First-principles data

## LuH2I (R-3m, no. 166)
rVV10 results
ΔHf: -0.98 eV per atom

## TaNbV3 (Cm, no. 8), 3 GPa
SevenNet-0 (machine-learned potential) results
wavenumber of the lowest-lying optical phonon at the Brillouin zone centre (negative if imaginary): 93.66 1/cm

## BeZn3TeS3 (R3m, no. 160)
PET-MAD-S 1.6 (machine-learned potential) results
V/N: 20.2 A^3/atom

## Sr2AuZn (Amm2)
DFT-HSE06 results
computed bandgap: 0.00 eV